At the ωB97X-D3(BJ) level, the product complex of the vapor-phase ligand redistribution Al(C2H5)3 + SiCl(CH3)3 → Al(C2H5)2Cl + Si(CH2CH3)(CH3)3 (singlet state) shows a d(Si–C) for the bond formed by the reaction of 1.89 Å and a Mayer bond order (MBO) of the Si–C bond created during the reaction of 0.99.

At the ωB97X-D3(BJ) level, an intermediate of the gas-phase reaction Al(CH3CH(CH3)O)(CH3)2 + Si(OH)3(Si(OH)3) → Al(CH3CH(CH3)O)(Si(OH)3)(CH3) + Si(OH)3(CH3) (singlet, whose only reacting bonds are the old Si-Si and the new Si-C; second reactant: a molecular model of an oxygen vacancy, which is an Si-Si bond; surface modeled: silica) shows a d(Si–C) for the bond formed by the reaction of 1.87 Å and a Mayer bond order (MBO) of the Si–C bond created during the reaction of 1.20.